First-principles data

* NbPd$_{3}$/β-Ga$_{2}$O$_{3}$(010) stack: DFT (r2SCAN) interface energy 1.52 J/m²
* VIr$_{3}$/GaN(10$\bar{1}$0) stack: DFT (r2SCAN) interface energy 2.56 J/m²
* Ta$_{2}$B/Si(001) stack: DFT (r2SCAN) interface energy 1.01 J/m²
* Sc/Si(001) stack: DFT (r2SCAN) interface energy -2.00 J/m²
* Gd/ZnS(001) stack: DFT (r2SCAN) interface energy -4.07 J/m²
* ScRe$_{2}$/Ge(111) stack: DFT (r2SCAN) interface energy 0.27 J/m²
* NiBi$_{2}$/O-terminated diamond(001) stack: DFT (r2SCAN) interface energy -1.34 J/m²
* CoSi$_{2}$/GaN(000$\bar{1}$) stack: DFT (r2SCAN) interface energy 1.85 J/m²
* Zr$_{2}$Ga/GaN(0001) stack: DFT (r2SCAN) interface energy -1.06 J/m²
* Ni3Al on α-Ga2O3(0001): DFT (r2SCAN) interface energy -0.08 J/m²
* PtBi/6H-SiC(0001) stack: DFT (r2SCAN) interface energy 0.65 J/m²
* Zr$_{2}$Ni/β-Ga$_{2}$O$_{3}$(100) stack: DFT (r2SCAN) interface energy -3.05 J/m²